DFT results

Calculations on Ge on Si's site next to interstitial H in alpha-quartz SiO2 (P3221) (charge +1, atom: Si with 4 O at 1.58 to 1.73 Å, 2.3 Å from the defect) with r2SCAN yield a QTAIM atomic charge of Si in the ground state of 3.25 e and a shift in the QTAIM atomic charge of Si from its value in the defect-free crystal of -0.01 e.